Compound, Space group, Case, Method, Remark, Result
TaNi2Te3, -, "Mn-for-Ni substitution (Mn_{Ni}) (9-fold site) in a sheet, 1 in every 12 substituted", r²SCAN, doubtful: the result may have an error that comes from the set-up or the analysis, E_vac − E_F 4.6 eV
Gd3Cu3Sb4, I-43d, "Si substituting for Sb, 1 in 16", r²SCAN, doubtful, total spin magnetic moment of the cell 84.75 μB; largest atomic spin magnetic moment 7.071 μB
Se3S5, #1, -, PBEsol+D3, -, effective mass of electrons 0.26 m₀
Zr2AgIn, #139, "Pb-for-In substitution (Pb_{In}), 1 in every 8 substituted", HSE06, -, density of states within about 0.4 eV of the Fermi energy 0.764 states/eV per atom
Au5Ag2(001), #15, 11.2-Å-thick slab, r²SCAN+SOC, doubtful: it includes the strain energy of another functional's geometry, E_surf 1.1 J m⁻²
Mg5Ta3N8, R-3m, "neutral Mg vacancy (site 1 of 3), 32-atom cell, from the pure elements", SCAN+rVV10, doubtful: it includes the strain energy of another functional's geometry, defect formation energy 3.4 eV
MoCoNi2, -, "(001) film, about 8 Å thick ({0001} on the underlying hexagonal axes), with Ag for the outermost Co", BEEF-vdW, -, E_vac − E_F 4.9 eV
InVO4 (indium orthovanadate), #63, "Se-for-vanadium substitution (Se_{V}), 1 in every 6 substituted", r²SCAN+D3(BJ)-ATM, -, total spin magnetic moment of the cell 1 μB; largest atomic spin magnetic moment 0.246 μB
SrY4In5(110), #123, 8.0-Å-thick slab, GGA-PBEsol, -, density of states within about 0.2 eV of the Fermi energy 0.939 states/eV per atom
HfTi2Al4, #139, -, GGA-PBEsol, without LO-TO splitting, highest optical phonon frequency at Γ 415 cm⁻¹
Ag3AuHg4S4, #2, -, evGW0@r²SCAN, -, calculated band gap E_g 1.6 eV
magnesium aluminium oxide spinel, -, "Ge-for-Al substitution (Ge_{Al}), 1 in every 16 substituted", r²SCAN, -, ΔE_sub 6.6 eV